Calculations on Sr on Ge's site in cristobalite-like GeSe2 in I-42d with r2SCAN+rVV10 yield a Bader charge on Sr for defect charge state q = +2 of 1.51 e, a Bader charge on Sr for defect charge state q = +1 of 1.51 e, a Bader charge on Sr for defect charge state q = 0 of 1.50 e and a Bader charge on Sr for defect charge state q = -2 of 1.48 e.